DFT results

B₅H₉ (space group #107) by the Bethe-Salpeter equation for an X-ray absorption spectrum (on r2SCAN's bands) => X-ray absorption cross section at the first maximum of the boron K edge from the Bethe–Salpeter equation 4.548 Mb